Simulation summary

formula & symmetry & case & functional & remark & result \\
\hline
AgGaSeTe & P3m1, no. 156 & using the AuGaSeTe cell parameters & PBEsol & doubtful & electronic DOS in a window of about ±0.2 eV centered on the Fermi energy 0.096 states/eV per atom \\
SnO & Cmc2$_1$, no. 36 & - & rev-vdW-DF2 & - & CBM effective mass 0.29 mₑ \\